DFT results

Ba4ZrS6 [R-3c] / r²SCAN / magnetic moment: 0.0 μB per atom
SnSe4 [I-42d] / r2SCAN+rVV10 / magnetic moment: 0.0 μB per atom
Ni2RuAl2Te [P4/nmm] / r²SCAN / magnetic moment: 0.0 μB per atom
Ru7PtB16 [Imm2] / r²SCAN / magnetic moment: 0.0 μB per atom
Li2Ni23O24 [P2/m] / r2SCAN+U / magnetic moment: 0.0 μB per atom
Nb4TlS2 [I4/mmm] / r²SCAN / magnetic moment: 0.0 μB per atom
NiCu2Be2 [P4/mmm] / r²SCAN (remark: the magnetic order is undecided) / magnetic moment: 0.0 μB per atom
Ta6Au3N2 [C2/m] / r²SCAN / magnetic moment: 0.0 μB per atom
BaSrCoUO6 [P4_2/n] / r2SCAN+U (remark: the magnetic order is undecided) / magnetic moment: 0.0 μB per atom
Cu2Hg5Ti4Te6S2 [P-3m1] / r²SCAN (remark: the magnetic order is undecided) / magnetic moment: 0.0 μB per atom
Tl2GeO3 [C2/c] / HSEsol / magnetic moment: 0.0 μB per atom
holmium tritelluride (HoTe3) [P-3m1] / r2SCAN+D4 (remark: 4f moments left out) / magnetic moment: 0.0 μB per atom
Mo7Tc2Pb [P4/nmm] / GGA-PBEsol / magnetic moment: 0.0 μB per atom
GeAs [P63/m] / r²SCAN / magnetic moment: 0.0 μB per atom
Ba2SnTe4 [Ama2] / r2SCAN+rVV10 / magnetic moment: 0.0 μB per atom
MgAlSiN3 [Cc] / r²SCAN / magnetic moment: 0.0 μB per atom
CsBa3(CN2)(N3)F4 [P-42_1m] / r2SCAN+rVV10 / magnetic moment: 0.0 μB per atom
Na2Pd2N [P4/mmm] / r²SCAN / magnetic moment: 0.0 μB per atom
Ba5Nb16O25 [I4/mmm] / r²SCAN / magnetic moment: 0.0 μB per atom
germanium(IV) oxide (GeO2) [I4_1/amd] / r²SCAN / magnetic moment: 0.0 μB per atom
LiMnSe2 [P-3m1] / r²SCAN (remark: the magnetic order is undecided) / magnetic moment: 1.0 μB per atom
Li2MgC3 [P-4n2] / r²SCAN / magnetic moment: 0.0 μB per atom
TlUO3 [Pm-3m] / r²SCAN / magnetic moment: 0.0 μB per atom
Ta3Ga2Si4 [Fddd] / r²SCAN / magnetic moment: 0.0 μB per atom